Simulation summary

CsCd4P3 (P4/mmm), neutral P vacancy (4-fold site), 32-atom cell, from the pure elements
functional: DFT (PBEsol)
remark: doubtful
E_f: 1.29 eV

Ni4ScMg (F-43m, No. 216), manganese replacing nickel (MnNi), 1 out of 16
functional: HSE06 hybrid DFT
density of states within about 0.4 eV of the Fermi energy: 0.369 states/eV per atom
spin polarization around the Fermi energy: -22.14 %
net spin magnetization integrated over the cell: 6.452 Bohr magnetons
maximum local spin moment: 3.788 Bohr magnetons

Ni2PdCo (R3m, No. 160)
functional: r2SCAN meta-GGA
net magnetic moment μ: 0.92 μB/atom

Sb6S3Se2Te4 (Cm, No. 8), 2D sheet, 1L
functional: DFT-LDA
remark: doubtful
VBM depth below vacuum: 5.24 eV